formula & case & method & remark & result \\
\hline
bare a-InGaZnO4 surface & surface O atom (bonded to Zn and 2 In, and to Mg of the adsorbate; 1.8 Å below the adsorbate-free surface's top heavy atom) beside reacted MgCp2 (split into C5H5Mg (on O and Zn) and C5H5 (on In)), adsorption density 0.86 nm⁻² & r2SCAN+rVV10 & one small patch, and a learned potential made the glass; other products may be lower & d(O–Zn) 1.91 Å; shortest O–In bond 2.21 Å; longest O–In bond 2.25 Å; oxygen–magnesium bond distance to the adsorbate 2.11 Å \\
hydroxylated wurtzite ZnO(0001), with 5.6 bridging OH per nm² & surface O atom (bonded to Zn, and to Si of the adsorbate; 0.1 Å above the adsorbate-free surface's top heavy atom) beside the adsorbed product of the step O-H* + SiH2Cl2 → O-SiH2Cl* + HCl, coverage 0.92 per nm² & r2SCAN+rVV10 & the slab has an unscreened polarization field; the product may have lower forms & d(O–Zn) 2.09 Å; oxygen–silicon bond distance to the adsorbate 1.59 Å \\